Computed values

We ran DFT-HSE06 on N_i in 3C-SiC (defect charge +1, spin magnetic moment 2 μ_B) (remark: from a small supercell, whose images affect the defect strongly) and found that its distance from N to C (the nearest C) is 1.32 Å, its stretching force constant between N and C (the nearest C) is 46.3 eV/Å², its distance from N to Si (the 2 nearest Si) is 1.76 Å and its stretching force constant between N and Si (the 2 nearest Si) is 15.1 eV/Å².